Within DFT-LDA, rhombohedral Be<sub>2</sub>RbBO<sub>3</sub>F<sub>2</sub> [R32] (uniaxial strain ∥ [0001]: -3%) is found to have a CBM effective mass of 0.54 m0.
Within GGA-PBE, orthorhombic TaHfSi [Amm2] (uniaxial strain ∥ [010]: +3%) is found to have a DOS near E<sub>F</sub> (about ±0.2 eV) of 0.734 states/eV per atom, a strain energy per atom of 4.274 meV per atom and a uniaxial stress σ (positive in tension) of 2.610 GPa.
Within GGA-PBEsol, cubic SrHF [F-43m] (ε<sub>biax</sub> = +1.5% in the (001) plane) is found to have a wavenumber of the lowest-lying optical phonon at the Brillouin zone centre (negative if imaginary) of 211.2 cm^-1 and an average high-frequency dielectric constant of 2.814.
A two-dimensional crystal of CdF<sub>2</sub> (uniaxial Δa/a<sub>0</sub> = +1.6%, with a the shortest lattice vector) was studied in RPBE (remark: doubtful), where its hole effective mass (harmonic mean over directions) equals 3.972 m0.
Within MACE-MPA-0 (machine-learned potential), tetragonal ordered Ba<sub>0.5</sub>Ca<sub>0.5</sub>TiO<sub>3</sub> [P4mm] (ε<sub>biax</sub> = -1.5% in the (001) plane) is found to have a cell volume per atom of 13.2 Å³/atom.
Within PBE+D3(BJ), rhombohedral TaTe<sub>2</sub> [R-3m] (uniaxial strain ∥ [11-20]: +1.5%) is found to have a DOS near E<sub>F</sub> (about ±0.2 eV) of 0.639 states/eV per atom, a mean magnitude of the group velocity on the Fermi surface of 4.965 10⁵ m/s, a strain energy per atom of 1.559 meV per atom and a uniaxial stress σ (positive in tension) of 1.400 GPa.
Within PET-MAD-S 1.6 (machine-learned potential), trigonal AlTaHfC [P-3m1] (uniaxial strain ∥ [0001]: -1.2%) is found to have a cell volume per atom of 15.2 Å³/atom.
Within GGA-PBE, hexagonal La<sub>2</sub>O<sub>3</sub> (3 GPa) is found to have a cell parameter a of 3.918 Å, a unit-cell parameter c of 6.083 Å, a crystal density of 6.690 g/cm³ and an average nearest-neighbor distance of 2.427 Å. In experiments on La2O3 (P-3m1) at ambient pressure, the density is 6.51 g/cm³ (approximate). In experiments on La2O3 (hexagonal, P-3m1) at ambient pressure, a = 3.94, c = 6.13 Å.